DFT results

CH3OH* → CH3* + OH* on Mo(110) precovered with 10.7 F atoms/nm², periodic surface cell of 1.12 square nanometres by optB88-vdW//rev-vdW-DF2 (remark: the same calculation in rev-vdW-DF2 missed its lab check on clean surfaces' barriers; the layer rearranges into a lower form than its reference; the layer has a lower arrangement that the search missed; counts from the reactant's rearranged layer; the top may be too high, as its layer is in a higher form than the reactant's) -> forward barrier Ea,fwd, referenced to the adsorbed reactant 1.20 eV
CHCHO(ads) → HCO(ads) + CH(ads) on Ru(10-11) by r²SCAN+rVV10//rev-vdW-DF2 (remark: the same calculation in rev-vdW-DF2 missed its lab check) -> forward barrier Ea,fwd, referenced to the adsorbed reactant 0.72 eV
Ir(111) surface step *Ir(acac)2 → *Ir(CH3C(O)CC(CH3)O)(acac) + *H, acac: acetylacetonate by rev-vdW-DF2 (remark: this method missed its lab check) -> forward barrier Ea,fwd, referenced to the adsorbed reactant 0.57 eV
surface reaction Rh(CH2CHCH2)3_ads → Rh(CH2CHCH2)2(CH2CHCH)_ads + H_ads on Rh(111) with 5.1 × 10¹⁴ cm⁻² of preadsorbed H, periodic surface cell of 1.57 square nanometres by r²SCAN+rVV10//rev-vdW-DF2 (remark: the same calculation in rev-vdW-DF2 missed its lab check on clean surfaces' barriers; the slab's lower magnetic state isn't used) -> forward barrier Ea,fwd, referenced to the adsorbed reactant 0.55 eV, ETS(covered) − ETS(clean), both relative to the gas phase -0.06 eV